{"formula": "cubic Y2O3", "sg": "Ia-3, no. 206", "case": "Pd at an interstitial site", "xc": "DD-RSH-CAM", "shortest Pd–O bond length, q = +4 [Å]": 2.01, "shortest Pd–O bond length, q = +3 [Å]": 2.03, "shortest Pd–O bond length, q = +2 [Å]": 2.24, "shortest Pd–O bond length, q = +1 [Å]": 2.27, "shortest Pd–O bond length, q = 0 [Å]": 1.99, "shortest Pd–O bond length, q = -2 [Å]": 2.41}
{"formula": "hexagonal La2O3", "case": "Pd at an interstitial site", "xc": "r²SCAN", "shortest Pd–O bond length, q = +4 [Å]": 2.09, "shortest Pd–O bond length, q = +3 [Å]": 2.11, "shortest Pd–O bond length, q = +2 [Å]": 2.06, "shortest Pd–O bond length, q = +1 [Å]": 2.29, "shortest Pd–O bond length, q = 0 [Å]": 2.09}